compound, symmetry, method, result
perovskite KMgF3, -, r2SCAN+rVV10, magnetic moment per atom 0.0 μB per atom
Sr6Mg2Sb2Te5, R-3m, HSE06, computed Eg (direct) 2.38 eV; computed SOC-corrected band gap 1.54 eV